According to HSE06-D3(BJ)//r2SCAN+rVV10 with a CCSD(T) cluster correction, the etch step (*NH)Si(CH3)3 + H2O(g) → *NH2 + Si(CH3)3(OH)(g) (H2O breaking the last Si-N back bond) on hydroxylated (101) face of α-cristobalite (SiO₂) bearing 4.9 Q³ silanols per nm² (A_cell = 1.63 nm²) (remark: not checked against measurements) has an adsorption energy of the pre-reaction complex (negative if exothermic) of -0.64 eV, an energy of the separated products relative to the separated reactants of 0.15 eV and a ΔE (separated reactants → adsorbed products) of -0.52 eV.
According to RPBE//r2SCAN+rVV10, the etch step (*Ge)GeH2Cl + H2O(g) → *GeH + GeH2Cl(OH)(g) (H2O breaking the last Ge-Ge back bond) on Ge(111), with one H on each top Ge atom (1.25 nm² cell) (remark: not checked against measurements) has an adsorption energy of the pre-reaction complex (negative if exothermic) of 0.00 eV, an energy of the separated products relative to the separated reactants of 0.13 eV, a ΔE (separated reactants → adsorbed products) of 0.27 eV and a desorption energy of the gas-phase product of -0.14 eV.